DFT results

r²SCAN shifted to the HSE06 gap gives K₄InO₃ in P1̄ a 589 nm refractive index along an indicatrix axis inclined at 12° to b of 1.88, a refractive index at 589 nm for light polarized at 42° to a of 1.89 and a n(589 nm) at 27° from c of 2.06.
r²SCAN+rVV10 shifted to the HSE06 gap gives BaGa₂HfCl₈ in P2/m a refractive index at 589 nm for light polarized at 26° to a of 1.90, a refractive index along the b axis at 589 nm of 2.01 and a n(589 nm) at 46° from c of 2.08.
r²SCAN+rVV10 shifted to the HSE06 gap gives C₁₆H₆S₆ in C2/c a refractive index along the b axis at 589 nm of 1.84, a n(589 nm) nearly ⊥ ab of 2.33 and a refractive index at 589 nm for light polarized at 4° to a of 3.92.
r²SCAN+U shifted to the HSE06 gap gives Sr₃LaCo₂Ta₂O₁₂ in Pm a refractive index along the b axis at 589 nm of 2.17, a refractive index at 589 nm nearly parallel to a* of 2.19 and a n(589 nm) at 5° from c of 2.42.
r²SCAN shifted to the HSE06 gap + spin-orbit coupling predicts that CsAuBr₂F in I4/mmm has an ordinary refractive index at 589 nm of 0.60 and a refractive index nc at 589 nm of 1.87.
r²SCAN+rVV10 shifted to the HSE06 gap gives K₂AuH in Cmcm a n (E ∥ a, λ = 589 nm) of 2.35, a refractive index along the b axis at 589 nm of 2.91 and a refractive index nc at 589 nm of 3.13.
r²SCAN+U+rVV10 shifted to the HSE06 gap gives Tl2MnSnCl6 in R-3 an ordinary refractive index at 589 nm of 2.16 and a refractive index nc at 589 nm of 2.10.
r²SCAN shifted to the HSE06 gap gives Y2O2Se in P-3m1 an ordinary refractive index at 589 nm of 2.29 and a refractive index nc at 589 nm of 2.33.